compound  space group  case  theory  remark  result
a-InGaZnO (In:Ga:Zn = 4:2:3)  -  Zn atom (neighbours O at 1.94, 1.96 and 2.24 Å; H at 1.61 Å; nearest metal Zn at 2.57 Å; 1.61 Å from the defect) at interstitial H (charge -1; as H on metal; nearest metals Zn at 1.6 Å, Zn at 2.0 Å, Ga at 2.5 Å, In at 3.2 Å and In at 3.2 Å)  LAK ΔSCF on r2SCAN geometries  not checked against measurements; a learned potential made the glass; usually not the lowest form at this charge; without the cell's charged background, about 0.2 eV higher per unit of positive charge  core-electron binding energy shift ΔCEBE of Zn 2p from the Zn mean in the defect-free film 0.04 eV
initially bare Ir(111), after adsorbing 3.9 Cl per nm²  -  0.76 nm² cell  r2SCAN+rVV10  -  mean QTAIM (Bader) atomic charge in the starting surface, surface Ir subsequently bonded to 1 added Cl -0.07 e; Q_Bader (mean, after modification) of surface Ir bonded to 1 added Cl 0.06 e; starting mean length of the surviving Ir–Ir back bonds at surface Ir to which 1 added Cl will be bonded 2.699 angstrom; post-modification average Ir–Ir back-bond distance (unbroken bonds) at surface Ir sites with 1 added Cl 2.705 angstrom
Ga-site-doped GaAs (F-43m) with 3.4×10²⁰ Cd atoms per cm³ (1.56% of that sublattice)  -  periodic array of neutral dopants, at the undoped r2SCAN lattice  r2SCAN meta-GGA  not checked against measurements  change in Fermi level penetration into the valence band caused by the spin–orbit interaction (undoped host, rigid-band model, matched hole concentration) 0.086 eV
free-standing single layer of 1T-PtS2 with one adsorbed hydrogen atom  -  -  r2SCAN+rVV10 + spin-orbit coupling  such values missed their lab check  transition level ε(0/+1) measured from the VBM 0.89 eV; donor ionization energy (0/+1) 1.12 eV; vacuum-referenced (+1/0) charge transition level -5.71 eV; acceptor ionization energy (-1/0) 1.74 eV; transition level ε(-1/0) measured down from the CBM 0.28 eV; vacuum-referenced (0/-1) charge transition level -4.86 eV
elementary step Rh(C2H5)(PF3)2* + H* → Rh(PF3)2* + C2H6* on Al/Rh-terminated RhAl(110)  -  -  rev-vdW-DF2  this method puts whole depositions too far uphill  reaction energy E_rxn, non-interacting separate adsorbates -0.71 eV
fcc Rh(111)/HfN(001)/fcc Rh(111) junction with 4 atomic layers of rock-salt HfN  -  listed from the bottom up, matched at 5:3:5 surface cells, strained by up to 1.9%, each crystal's close-packed rows turned from the last one's by 14° then 14°, the two leads twinned  PBEsol + Landauer transport  the same calculation in r2SCAN missed its lab check on sharp joins of pure metals; an idealized interface  resistance-area product 16.3 fΩ m²; average probability of electron reflection 97.3 %; area-normalized Landauer conductance 0.05974 ×10¹⁵ S/m²
isolated As⁰–Kr⁰ atom pair  -  lowest electronic state found, classical scattering by the repulsive part of the potential, by centre-of-mass energy  scalar-relativistic Hartree-Fock  not checked against measurements  diffusion cross section at 100 eV 4.53 Å²; diffusion cross section at 300 eV 2.68 Å²; diffusion cross section at 1000 eV 1.43 Å²; diffusion cross section at 3000 eV 0.751 Å²
aqueous cleavage of the Si-N bond of Si(OH)3-NHSiH3 (a cluster model of silicon nitride) by H2O2 (keeping its O-O bond)  -  3 further explicit waters, etchant at 1 mol/L, associative path  PBE0-D3(BJ)/SMD//B3LYP-D4  this method missed its lab check; the change with temperature is unreliable; ωB97M-V's Si-N barriers are far below those from measured etch rates  log10(k_Eyring/s⁻¹) per bond at 80 °C with 1 mol/L etchant -1.4
amorphous InGaZnO4 (a-InGaZnO4)  -  Ga atom (with a share of the trapped electrons; neighbours O at 1.85, 1.86 and 1.93 Å; nearest metal Zn at 2.50 Å; 2.21 Å from the defect) at interstitial H (charge -1; as a hydroxyl; nearest metals Ga at 2.2 Å, Zn at 2.3 Å, Ga at 2.7 Å, Ga at 2.7 Å and In at 3.0 Å)  HSE06 ΔSCF on r2SCAN geometries  not checked against measurements; a learned potential made the glass; metals trap two of the electrons, and in HSE06 such forms are almost never as stable as charge +1; without the cell's charged background, about 0.2 eV higher per unit of positive charge  core-electron binding energy shift ΔCEBE of Ga 2p from the Ga mean in the defect-free film -0.38 eV
Ag_Mo substitutional defect in amorphous MoN  -  mean over sites  PBEsol on r2SCAN geometries  not checked against measurements; a learned potential made the glass; other atoms move most in some hops; some hops end in hardly any well; only 2 sites gave a value; sites were chosen for an easy hop of the host's atom  ΔE‡ for the hop into a neighboring Mo vacancy 0.42 eV
CH3Cl adsorbed on Si-terminated C54-TiSi2(111)  -  -  RPBE//rev-vdW-DF2  the same calculation in rev-vdW-DF2 missed its lab check  chemisorption or physisorption energy (negative if bound) 0.25 eV; reaction energy to form it from the gases CH4, HCl and H2 1.19 eV
dicobalt hexacarbonyl tert-butylacetylene adsorbed on bare W(110)  -  coverage 0.67 per nm², intact  r2SCAN+rVV10  partly dissociated, with a bond stretched by over 18%  net Bader charge of the adsorbate -4.98 e; ΔWF on adsorption -0.06 eV
an adlayer of NH3 on Si/Ti-terminated Ti5Si3(0001)  -  1.44 nm² cell  rev-vdW-DF2  the program warned about an electronic state  work function at an adsorbate density of 5.6 nm⁻² 2.25 eV; mean net charge per adsorbate from Bader analysis, coverage 5.6 per nm² -0.08 e
CoNbSi  No. 62  r2SCAN structure, axes b < a < c  HSE06 hybrid DFT  -  Sharvin conductance per unit area through the (001) plane 0.158 ×10¹⁵ S/m²; Sharvin conductance per unit area through the (100) plane 0.138 ×10¹⁵ S/m²; Sharvin conductance per unit area through the (010) plane 0.193 ×10¹⁵ S/m²; Sharvin conductance per unit area through the (110) plane 0.176 ×10¹⁵ S/m²; Sharvin conductance per unit area through the (101) plane 0.154 ×10¹⁵ S/m²; Sharvin conductance per unit area through the (011) plane 0.190 ×10¹⁵ S/m²
a-InGaZnO (In:Ga:Zn = 1:3:2)  -  In atom (bonded to 5 O and 1 H; to 5 O without the defect; 1.83 Å from the defect) at interstitial H (charge -1; as H on metal; nearest metals Zn at 1.8 Å, In at 1.8 Å, Ga at 2.6 Å, Zn at 2.9 Å and Zn at 3.0 Å)  r2SCAN meta-GGA  such values missed their lab check, which had only other elements; a learned potential made the glass; usually not the lowest form at this charge  ¹¹⁵In quadrupole coupling C_Q (eQV_zz/h) 274 MHz; EFG asymmetry parameter η 0.80
polar dissociation of an isolated CoFCl molecule to CoF⁺ and Cl⁻ by electron impact  -  -  CCSD(T)//ωB97X-D3(BJ)  not checked against measurements  0 K thermochemical threshold energy 9.49 eV